DFT results

r2SCAN with half a core hole predicts that an O atom (neighbours Ga at 1.85 Å (which has 4 O), Ga at 1.99 Å (5 O), In at 2.23 Å (6 O), In at 2.47 Å (5 O); 3.33 Å from the defect) at an O vacancy (charge +2; the missing O was bonded to 2 Ga and 1 Zn; nearest metals Zn at 2.3 Å, Ga at 2.5 Å, Ga at 2.7 Å, In at 3.3 Å and Ga at 3.8 Å) in a-InGaZnO<sub>4</sub> at a low density of 5.24 g/cm³ (1 eV smearing, energy calibration from the experimental ZnO peak position) (remark: such values missed their lab check; a learned potential made the glass; includes a lasting rearrangement of the glass) has an O K-edge absorption threshold (taken at a cross-section of 0.25 Mb) of 532.03 eV, an O K-edge XAS centroid (528–548 eV) of 539.11 eV, an O K-edge XAS peak position (1st of 3 peaks) of 534.6 eV, an O K-edge NEXAFS peak energy (2nd peak out of 3) of 537.6 eV and an O K-edge absorption peak energy (3rd of 3 peaks) of 541.2 eV.
r²SCAN gives He trapped at a vacancy of O in RuO2 [P42/mnm] (He next to 3 Ru and 1 O) (remark: run without spin, though r2SCAN would give the crystal moments) a QTAIM atomic charge q(He) of -0.04 e and a QTAIM atomic basin volume of He of 5.7 Å3.
HSE06 on r2SCAN geometries predicts that an H that isn't a hydroxyl's at an O vacancy holding one H (charge 0; with one electron trapped on metals) in amorphous In-Ga-Zn oxide (In:Ga:Zn = 1:3:6) (remark: not checked against measurements; a learned potential made the glass; such forms are almost never the stable ones; some sites may ionize in a larger cell) has an average isotropic ¹H hyperfine coupling constant over 28 sites of 53 MHz, an isotropic part of the hydrogen-1 hyperfine tensor (lowest of 28 sites) of 2.0 MHz, a maximum ¹H Fermi contact term among 28 sites of 217 MHz, a standard deviation (1σ) of the ¹H isotropic hyperfine coupling constant over 28 sites of 62 MHz and an isotropic ¹H hyperfine coupling, mean over the 9 sites where it's bonded to 1 Ga and 1 Zn of 44 MHz.
transition-state theory on r2SCAN+rVV10 predicts that the etch step *Ga + *AsH + HF(g) + HF(g) → *Ga-F + *AsH-H + HF(g) (HF splitting its H-F bond over Ga and AsH, with a second HF as the proton's relay) on GaAs(100)-(2×2) with As–As dimers on top, one H per dimer (A = 1.28 nm² per surface cell) (remark: not checked against measurements) has a log10(k/s⁻¹) from the adsorbed state at 25 °C of -3.4, a log10(k/s⁻¹) from the adsorbed state at 250 °C of 3.2 and a log10(k/s⁻¹) from the adsorbed state at 600 °C of 6.8.